At the r2SCAN+rVV10 level, Ti₂VIn (space group Cmcm) shows a formation enthalpy of -0.17 eV per atom.

According to r2SCAN, the (041) facet of Dy₃Cu₂Ga₃ (space group Cmcm) has a surface energy per unit area of 1.22 J/m².